First-principles data

Mo3O12Y2 (Pba2, no. 32)
functional: r2SCAN
electron mass (along c): 1.9 m_e
electron mass (along a): 3.2 m_e
electron mass (along b): 3.4 m_e

KScSe4 (P4/nbm)
functional: r²SCAN+rVV10
electron mass (in the ab plane): 0.45 m_e
electron mass (along c): 7.3 m_e

Br5CsLiPu (C2/c, no. 15)
functional: r²SCAN+rVV10
electron mass (at 3° from c): 9.7 m_e
electron mass (along b): 39 m_e

PuRb2S6Y2 (C2/m, no. 12)
functional: r²SCAN+rVV10
electron mass (along a): 25 m_e

Cl5CsTi (Imm2, no. 44)
functional: r²SCAN+rVV10
electron mass (along a): 5.4 m_e
electron mass (along c): 33 m_e

Ag2BaF6 (C2/c, no. 15)
functional: r2SCAN
electron mass (at 25° from the normal to the ab plane): 16 m_e

VO (Pmmn)
functional: r²SCAN+U
electron mass (along b): 0.28 m_e
electron mass (along a): 3.7 m_e
electron mass (along c): 5.2 m_e

Cl5In2V (Imm2, no. 44)
functional: r²SCAN+U+rVV10
electron mass (along a): 8.2 m_e
electron mass (along c): 22 m_e
electron mass (along b): 26 m_e

tapiolite FeO6Ta2
functional: r²SCAN+U
electron mass (in the ab plane): 2.8 m_e
electron mass (along c): 1.1 m_e

O15Pb5Ti2Zr3 (Cmm2, no. 35)
functional: r2SCAN
electron mass (along a): 0.63 m_e
electron mass (along b): 3.0 m_e
electron mass (along c): 6.7 m_e

Cl4I2TiTl2 (I4/mmm, no. 139)
functional: r²SCAN+rVV10
electron mass (in the ab plane): 4.4 m_e
electron mass (along c): 1.5 m_e

Ca2O6VW (P21/c, no. 14)
functional: r²SCAN+U
electron mass (along b): 0.79 m_e
electron mass (along a): 0.97 m_e
electron mass (normal to the ab plane): 28 m_e

CsGdS2 (P63/mmc, no. 194)
functional: r²SCAN+rVV10
electron mass (in the ab plane): 0.54 m_e
electron mass (along c): 0.60 m_e

FeIO2Sr (C2/m, no. 12)
functional: r²SCAN+U
electron mass (along a): 14 m_e
electron mass (along b): 16 m_e

Y2W2O9 (P21/c)
functional: r2SCAN
electron mass (at 6° from the normal to the ab plane): 2.1 m_e
electron mass (at 6° from a): 3.3 m_e
electron mass (along b): 15 m_e

BeGeRb2Se4 (Fddd, no. 70)
functional: r²SCAN+rVV10
electron mass (along a): 0.82 m_e
electron mass (along b): 3.7 m_e
electron mass (along c): 4.5 m_e

HfO5Y2 (Pnma, no. 62)
functional: r2SCAN
electron mass (along b): 0.51 m_e
electron mass (along c): 0.60 m_e
electron mass (along a): 0.62 m_e

NaPaS6Sc2 (R3, no. 146)
functional: r2SCAN
electron mass (in the ab plane): 10 m_e
electron mass (along c): 11 m_e

CsLiTcI6 (P312)
functional: r²SCAN+rVV10
electron mass (in the ab plane): 3.5 m_e

NaRa3RuO6 (R-3c)
functional: r2SCAN
electron mass (in the ab plane): 19 m_e
electron mass (along c): 20 m_e

La4O13Si3Sr (P63, no. 173)
functional: r2SCAN
electron mass (in the ab plane): 19 m_e
electron mass (along c): 22 m_e

C15H12Cl2N2 (P-1, no. 2)
functional: r²SCAN+rVV10
electron mass (at 10° from [11−1]): 1.7 m_e
electron mass (at 7° from [011]): 2.5 m_e
electron mass (at 17° from the normal to the bc plane): 6.2 m_e

ErO8P2Tb (I-4m2, no. 119)
functional: r2SCAN
electron mass (in the ab plane): 1.5 m_e
electron mass (along c): 2.0 m_e

AsAuTe2 (P2, no. 3)
functional: r²SCAN+rVV10
electron mass (at 5° from the normal to the bc plane): 0.21 m_e
electron mass (along b): 0.38 m_e
electron mass (at 5° from c): 0.60 m_e

Er2(C2O4)(HPO3)2·4H2O (P-1, no. 2)
functional: r2SCAN
electron mass (at 11° from [011]): 6.7 m_e
electron mass (at 11° from the normal to the bc plane): 11 m_e

C8H18N8O4S2 (P21/c, no. 14)
functional: r²SCAN+rVV10
electron mass (along c): 2.8 m_e
electron mass (along b): 6.3 m_e

GaPSe2S2 (C2)
functional: r²SCAN+rVV10
electron mass (along b): 0.55 m_e
electron mass (at 12° from c): 0.71 m_e
electron mass (at 12° from the normal to the bc plane): 1.1 m_e

C10H16Cl2Si2 (P21/c, no. 14)
functional: r²SCAN+rVV10
electron mass (at 24° from [101]): 11 m_e
electron mass (along b): 12 m_e
electron mass (at 11° from [10−1]): 42 m_e

O6Ta2Zn (Imm2, no. 44)
functional: r2SCAN
electron mass (along b): 0.63 m_e
electron mass (along a): 0.97 m_e
electron mass (along c): 1.1 m_e

As2CoHf2Rh (Pm, no. 6)
functional: r2SCAN
electron mass (along a): 1.3 m_e
electron mass (along b): 2.1 m_e
electron mass (normal to the ab plane): 9.4 m_e

CaGe3Se4 (Pm, no. 6)
functional: r2SCAN
electron mass (at 6° from a): 0.35 m_e
electron mass (along b): 0.37 m_e
electron mass (at 6° from the normal to the ab plane): 2.4 m_e

O9Se3W (Cc, no. 9)
functional: r²SCAN+rVV10
electron mass (at 11° from the normal to the ab plane): 1.2 m_e
electron mass (at 11° from a): 4.5 m_e
electron mass (along b): 4.9 m_e